- Ni atom dissolved interstitially in amorphous SrTiO$_{3}$, Fermi level at mid-gap: DD-PBE0 on r2SCAN geometries (remark: not checked against measurements; a learned potential made the glass) stable charge state q 2 e
- pristine α-Al$_{2}$O$_{3}$(0001), band of the symmetric Si-C stretch of CH3 bonded to Si (mixed with the Al-O stretch of O bonded to three Al and Si; one mode per cell) at the reacting site after the step SiMe3(NMe2) → SiMe3* + NMe2*, 1.4 nm² cell: r2SCAN+rVV10 (remark: not checked against measurements; other bonds also changed, which the equation doesn't show; the product may have lower forms) infrared band strength per cell for out-of-plane polarisation 5.1 km/mol
- zinc blende GaN with Zn on 25% of the cation sites and Ge on 25% of the cation sites, stress-free, one quasi-random Ga24Zn12Ge12N48 cell: PBEsol (remark: not checked against measurements) energy referenced to the wurtzite polymorph -1.0 meV per formula unit
- polar Pca2_1 Hf$_{0.5}$Zr$_{0.5}$O$_{2}$(001) slab between the O faces of two RuO$_{2}$(100) electrodes shorted together, 8 cation planes thick, ordered alloy, rutile RuO2 strained to fit the film, abrupt single-domain model, polarization counted from cubic fluorite, with 1/2 O removed and 1/2 F added for each outermost cation at its top interface, polarized away from the top interface: PBEsol with a finer k-mesh on r2SCAN+rVV10 geometries (remark: the same calculation in HSE06 missed its lab check; sensitive to spin) conduction-band offset from the electrode Fermi level (P away from the interface) 2.70 eV, electron Schottky barrier height with polarization pointing toward the interface 1.67 eV, φ$_{Bp}$ at the interface where P points from the electrode into the film 1.32 eV, hole injection barrier at the electrode to which the polarization points 2.35 eV
- tetragonal Hf$_{0.5}$Zr$_{0.5}$O$_{2}$ (P42/nmc) with cation sites 6.25% occupied by Si and O sites 1.56% vacant, uncompensated, stress-free, one quasi-random Hf15Zr15Si2O63 cell: r2SCAN (remark: the same calculation in r2SCAN+rVV10 missed its lab check; the tetragonal cell is distorted, and is tetragonal only on average) energy relative to the polar orthorhombic Pca2_1 phase -12.7 meV per formula unit
- NbB2 (P6/mmm), Na migration by the vacancy mechanism, on Nb's site, paired with a vacancy of Nb: r2SCAN (remark: not checked against measurements; the ideal crystal is unstable in this method; activation energies built on it missed their lab check) migration energy in the (001) plane 6.30 eV, upper-bound activation energy for migration in three dimensions 8.69 eV, peak energy of the highest impurity–vacancy exchange step, measured from the most strongly bound impurity–vacancy pair 3.20 eV
- bare (001) surface of monoclinic HfO$_{2}$, C atom (in CH3; bonded to 3 H, and to 2 Hf of the surface) of reacted AlMe2(OiPr) (split into C4H10AlO (on Hf and O) and CH3 (on Hf)), coverage 0.95 per nm²: r2SCAN ΔSCF on r2SCAN+rVV10 geometries (remark: not checked against measurements; the surface is metastable, as it has a lower form; other products may be lower) shift in C 1s binding energy from that of C bonded to 3 H and Al in dimethylaluminum isopropoxide (DMAI) vapor -0.87 eV, initial-state part of the C 1s shift (relative to C bonded to 3 H and Al in gaseous AlMe2(OiPr)) 0.80 eV, screening part of the C 1s XPS binding-energy shift relative to C bonded to 3 H and one Al in gas-phase DMAI -1.67 eV
- bare TiN(100), N atom (in C2H6N; bonded to 2 C, and to 2 Ti of the surface) of the adsorbed product of the step Hf(NMe2)3* → Hf(NMe2)2* + NMe2* (earlier: Hf(NMe2)4 dissociates at its bond to NMe2), coverage 0.86 per nm²: RPBE ΔSCF on r2SCAN+rVV10 geometries (remark: not checked against measurements; the program warned about the relaxation's electronic state; the product may have lower forms) work-function-corrected N 1s BE shift (adsorbate-free surface Φ added) relative to N bonded to 2 C and Hf in gas-phase TDMAHf -2.46 eV